Calculated properties

Formula  Space group  System  Method  Remark  Result
nitrogen vacancy near the Si2N2O/Si(001) interface  -  0.7 Å into the amorphous Si2N2O from interface 2, at a site bonded to 3 Si  r2SCAN  one site in one model; shallow levels aren't counted; the defect moves or rebonds away from this site  equilibrium charge state for any Fermi level position in the Si gap 1 e
gas-phase ion-pair formation e⁻ + BaMe2 → BaMe⁺ + CH3⁻ + e⁻  -  -  r2SCAN-D4//ωB97X-D3(BJ)  not checked against measurements  0 K thermochemical threshold energy 6.61 eV
4H-silicon carbide  -  interstitial Co atom, 4H polytype, charge 0, spin 1/2, about Cs symmetry, nucleus: Co with 4 C at 1.94 to 2.03 Å and 6 Si at 2.20 to 2.32 Å, part of the defect and with the most spin  r2SCAN on HSE06 geometries  not checked against measurements; this charge is never the stable one  ⁵⁹Co nuclear quadrupole coupling constant 105 MHz
hexagonal Au2 Ga1 Mg1  No. 194  -  r2SCAN with spin–orbit coupling + Boltzmann transport  the same calculation in r2SCAN missed its lab check  a-axis phonon-limited resistivity at 373 K 9.45 uOhm cm; phonon-limited electrical resistivity along c at 373 K 26.5 uOhm cm; phonon-limited electrical resistivity at 373 K, averaged over directions 12.0 uOhm cm
amorphous Si3N4 with 4.3 NH2 and 4.3 NH per nm²  -  surface N atom (bonded to H, N and Si; donating an H bond to N; 1.6 Å below the adsorbate-free surface's top heavy atom) beside reacted F2 (split into 2 × F (on Si)), coverage 0.86 per nm²  r2SCAN on r2SCAN+rVV10 geometries  one small patch, and a learned potential made the glass; the surface is metastable, as it has a lower form; other products may be lower  Bader atomic charge q(N) in the electronic ground state -1.24 e; net Bader charge of the core-ionized nitrogen atom, core-hole charge included -1.10 e
the gas-phase dissociative electron attachment e⁻ + AlCl3(AsH3) → AlCl3⁻ + AsH3  -  -  ωB97M-V//ωB97X-D3(BJ)  not checked against measurements  0 K thermochemical threshold energy -0.64 eV
gaseous ReH4  -  name: rhenium tetrahydride  binary-encounter-Bethe (BEB) theory on Hartree-Fock orbitals with an ωB97M-V threshold  not checked against measurements; Hartree-Fock's electronic state may differ from DFT's  total EI cross section (70 eV) 7.42 Å²; total EI cross section (100 eV) 7.07 Å²; total EI cross section (200 eV) 5.50 Å²; total EI cross section (500 eV) 3.19 Å²; total EI cross section (1000 eV) 1.93 Å²
bare (0001) face of ruthenium  -  reaction HfCl4 → HfCl3* + Cl* at a full inhibitor layer of thiophene (bound by thiophene → C4H4S*; 2.5 per nm²), less one molecule per cell,, 1.57 nm² cell, gas at 10 Pa  transition-state theory on r2SCAN+rVV10  not checked against measurements; an unconfirmed saddle; with estimated vibrations  log10 of the back-reaction rate constant in s⁻¹ at 250 °C 10.4; log10 of the reaction probability at 250 °C 0.0
pair of bare Mo(110) and, as its reference, amorphous HfO2 with 6.7 OH/nm²  -  initial uptake of tetrakis(tert-butoxo)hafnium with no inhibitor, precursor at 10 Pa  transition-state theory on rev-vdW-DF2//r2SCAN+rVV10 (no better than guessing on published processes)  this method missed its lab check on sticking probabilities; first steps on ideal surfaces, not a film's selectivity; one patch of a glass that a learned potential made; this approach missed its lab check on selectivity; uptake on Mo(110) may be too high  log10 of the uptake rate ratio of Mo(110) to HfO2 at 150 °C 0.0; log10 of the uptake rate ratio of Mo(110) to HfO2 at 250 °C 0.0; log10 of the uptake rate ratio of Mo(110) to HfO2 at 350 °C 0.3
amorphous SiO2 with 4.1 OH per nm²  -  bis(ethylcyclopentadienyl)ruthenium adsorbed on a full inhibitor layer of butyltrihydroxysilane (bound by Si(nBu)(OH)3 + H* → SiC4H11O2* + H2O; 2.8 per nm²), 1.45 nm² cell  rev-vdW-DF2//r2SCAN+rVV10  not checked against measurements; one patch of a glass that a learned potential made; the slab has a lower form  non-dissociative adsorption energy (negative if bound) -0.77 eV
Ga2O3 (amorphous)  -  O atom (bonded to 3 Ga; 3.34 Å from the defect) at interstitial H (charge +1; as a hydroxyl; nearest metals Ga at 2.4 Å, Ga at 2.4 Å, Ga at 2.7 Å, Ga at 2.7 Å and Ga at 2.7 Å)  HSE06 on r2SCAN geometries  such values missed their lab check; a learned potential made the glass  ¹⁷O quadrupole coupling constant (C_Q) 4.70 MHz
clean (0001)-oriented α-Al2O3 surface  -  Cl atom (in Cl4Mo; bonded to Mo, and to Al of the surface; Cl-Mo 2.55 Å, Cl-surface Al 2.23 Å) of the adsorbed product of the step MoCl5 → MoCl4* + Cl*, coverage 0.73 per nm²  PBEsol ΔSCF on r2SCAN+rVV10 geometries  not checked against measurements; the product may have lower forms  Cl 2p3/2 binding energy shift relative to Cl bonded to H in gas-phase HCl -2.74 eV